Task: estimate the rVV10 result for trigonal TiPt4S10 (No. 164).
Answer: density of states within about 0.4 eV of the Fermi level 0.193 states/eV per atom

Q: What does LDA give for rhombohedral MgZn6Se5Te2 (No. 160)?
A: The theoretical gap between filled and empty levels is 0.085 eV.

Task: estimate the HISS result for the (11-20) corundum-type V2O3 surface (4.8 Å film).
Answer: ionization potential 5.3 eV

Q: What does GAM give for a neutral Ga-site vacancy in a sheet of GaAlSe3 (30-atom cell)?
A: The theoretical widest gap near the Fermi level is 0.895 eV and the theoretical gap between filled and empty levels is 0.119 eV.

Q: What does rev-vdW-DF2 give for the (001) orthorhombic LaRhSi2 surface (No. 63) (4.2 Å film) (remark: doubtful: it includes the strain energy of another functional's geometry)?
A: The surface energy is 1.5 J/m².

Task: estimate the WC result for a neutral Cs-site vacancy in tetragonal Cs2PtCl4 (No. 123) (28-atom cell, from the pure elements) (remark: doubtful: it includes the strain energy of another functional's geometry).
Answer: formation energy 4.8 eV

Task: estimate the N12 result for F substituting for O (next to 6 Sr) in Sr3CaO4 (Pm-3m) (1 in 16) (remark: doubtful: the moment doesn't fit the electron count, so bands are partly filled on this k-mesh).
Answer: net spin moment of the cell 0.776 μB and largest spin moment on one atom 0.028 μB

Q: What does r2SCAN give for a neutral Ti-on-Y antisite defect in tetragonal YTiGe (No. 139) (30-atom cell)?
A: The mean outward shift of the defect site's first shell of neighbours is -0.050 Å and the largest shift of a host atom is 0.086 Å.

Task: estimate the TM result for the (100) surface of D022 NbAl3 (I4/mmm) (7.6 Å film).
Answer: density of states within about 0.2 eV of the Fermi level 0.597 states/eV per atom

Q: What does r2SCAN give for the (100) orthorhombic Cs2HgClBr3 surface (No. 71) (13.6 Å film)?
A: The electron affinity is 4.1 eV.

Q: What does vdW-DF-cx give for the (110) monoclinic MgY2F8 surface (No. 12) (11.0 Å film)?
A: The ionization potential is 7.8 eV.

Q: What does r2SCAN give for Sn substituting for Nb (6-fold site) in hexagonal perovskite Ba5Nb4O15 (1 in 4)?
A: The lattice constant a is 5.828 Å, the lattice constant c is 11.85 Å, the mean distance from the doped site to its 6 nearest neighbours is 2.075 Å and the change in volume per atom is 0.905 %.

Q: What does PBEsol give for CsGaBiH (P3m1)?
A: The lattice constant a is 4.533 Å, the lattice constant c is 6.519 Å, the density is 5.906 g/cm³, the mean distance to the nearest neighbour is 2.214 Å and the shortest distance between two atoms is 1.641 Å.

Task: estimate the r2SCAN result for Zn substituting for Si (9-fold site) in rhombohedral ScRh3Si7 (No. 167) (1 in 28).
Answer: lattice constant a 7.554 Å, lattice constant c 19.56 Å, mean distance from the doped site to its 9 nearest neighbours 2.607 Å and change in volume per atom 0.348 %

Q: What does PBEsol+DMFT give for orthorhombic Rh3Cu2Ag2 (No. 63)?
A: The largest lasting moment of a d shell in the paramagnet is 0.277 μB, the largest instantaneous moment of a d shell is 1.275 μB and the mass enhancement of the quasiparticles is 1.274.

Q: What does MACE-MPA-0 (machine-learned potential) give for Se substituting for Br (site 1 of 2) in triclinic Sc4BBr3Cl2 (No. 2) (1 in 9)?
A: The substitution energy is 0.3 eV.

Task: estimate the PBEsol result for a neutral Ru-on-Sn antisite defect in tetragonal Ru2GeSn (No. 123) (32-atom cell, from the pure elements).
Answer: formation energy 1.5 eV

Task: estimate the PET-OMat-S (machine-learned potential) result for trigonal Sc9Bi3C2N (No. 164).
Answer: formation energy -0.8 eV per atom

Task: estimate the r2SCAN result for Pb substituting for Ga in alpha-AgGaO2 (R-3m) (1 in 13).
Answer: substitution energy 4.3 eV

Task: estimate the MACE-MPA-0 (machine-learned potential) result for tetragonal Ta4CoAl (No. 124).
Answer: formation energy -0.2 eV per atom

Task: estimate the r2SCAN result for the (010) orthorhombic NpPt surface (No. 63) (20.6 Å film) (remark: doubtful: the cells may be in different spin or electronic states, so their differences needn't come from the stated change).
Answer: work function 3.1 eV

Task: estimate the AM05 result for In2SnSiO6 (P31m).
Answer: hole mass (harmonic mean over directions) 0.992 m_e

Task: estimate the TM result for the (11-20) rhombohedral CsAuF6 surface (No. 166) (8.1 Å film).
Answer: electron affinity 6.0 eV

Task: estimate the r²SCAN+D3(BJ) result for WReS3Se (Cm).
Answer: formation energy -0.6 eV per atom